Cr1 K1 Na2 O4 in I-42m was studied in PET-OMat-S (machine-learned potential), where its lowest optical-branch frequency at the BZ center (negative for an imaginary mode) equals 103.9 cm^-1.

Within GGA-PBEsol, the (010) face of Ag3 Pt1 in C2/m (7.1 Å thick) is found to have a surface energy σ of 1.4 J m⁻².

Mg4AlSn in P4/mmm was studied in MS-B86bl, where its average DOS within approximately ±0.2 eV of the Fermi level equals 0.342 states/eV per atom.

Within GGA-PBEsol, Cl substituting for S (next to 5 Pb and 1 Sr) in SrPb3S4 in Cmmm (1 in 16) (remark: doubtful) is found to have a ΔE_sub of -0.1 eV.

Within PET-OMat-S (machine-learned potential), Ge3 S1 Se1 Te1 in Cm is found to have an E_form of -0.2 eV atom⁻¹.

In substituting for Ga in Sc2Ir3Ga in P-3m1 (1 in 6) was studied in GGA-PBEsol (remark: doubtful), where its average DOS within approximately ±0.4 eV of the Fermi level equals 0.227 states/eV per atom.

Within rMS-RPBEl, a zinc-on-titanium substitution (6-fold site) in Ti3C2Si MAX phase (1 in every 24 substituted) (remark: doubtful: it includes the strain energy of another functional's geometry) is found to have a ΔE_sub of 5.3 eV.

Within BEEF-vdW, Be1 Se1 Te2 Zn2 in P3m1 (remark: doubtful: it includes the strain energy of another functional's geometry) is found to have an E_form of -0.5 eV atom⁻¹.

Within HSE03, Au3 Sc1 in Pmmn is found to have an average DOS within approximately ±0.2 eV of the Fermi level of 0.345 states/eV per atom.

The (100) surface of ScNb2Si2 in P4/mbm (10.3 Å film) was studied in r²SCAN, where its surface energy σ equals 2.7 J m⁻².

Within PET-MAD-S 1.6 (machine-learned potential), In1 P1 Se1 Zn1 in R3m is found to have a bulk modulus B of 61 GPa.

Within rVV10, orthorhombic tungsten telluride is found to have an average DOS within approximately ±0.4 eV of the Fermi level of 0.286 states/eV per atom.